When the etch step (*O)SiF3 + Cl(g) → *O• + SiClF3(g) (Cl• breaking the last Si-O back bond, from the Si side; once the site has reacted with 1 HF) on a-SiO₂ with 4.1 F/nm² (Si site, starting bonds (Å): F 1.56, F 1.56, F 1.57, O 1.60, cell 1.45 nm²) is calculated with rev-vdW-DF2//r²SCAN+rVV10 (remark: r2SCAN+rVV10 missed its lab check on barriers; one patch of a glass that a learned potential made; one site of one small amorphous model; semilocal DFT tends to lower or remove radicals' barriers; the surface is metastable, as it has a lower form), the intrinsic barrier from the adsorbed state is 0.94 eV, the E_a,rev (from the adsorbed products) is 0.00 eV and the maximum energy climb along the path through desorption, from any state to a later one is 1.38 eV.